Simulation summary

Crystal & System & Functional & Remark & Energy of the initial state relative to the neutral site alone and HF in the gas [eV] & Energy of the final state relative to the neutral site alone and HF in the gas [eV] \\
\hline
regular In–O bond near the interface between amorphous In$_{3}$GaZn$_{2}$O$_{8}$ and amorphous Al$_{2}$O$_{3}$ on top of it & 3.3 Å into the amorphous In3GaZn2O8 from interface 2, total charge 0, reaction: among the atoms of In-O + HF, a step that breaks Zn-O and O-H and forms Zn-O, Zn-O and O-H & HISS & one path at one site in one model; not checked against measurements & -0.74 & -1.12 \\